DFT results

r2SCAN on HSE06 geometries run on gallium nitride, P-vacancy pair (PN–VN), charge 0, spin 1/2, about Cs symmetry, nucleus: Ga with 2 N at 1.96 Å, 1 P at 2.26 Å and 1 Ga at 2.65 Å, 3.15 Å from the atom with the most spin finished: quadrupole coupling eQVzz/h of ⁶⁹Ga = 14.3 MHz, net spin on the atom (in its Voronoi cell) = 0.139 electrons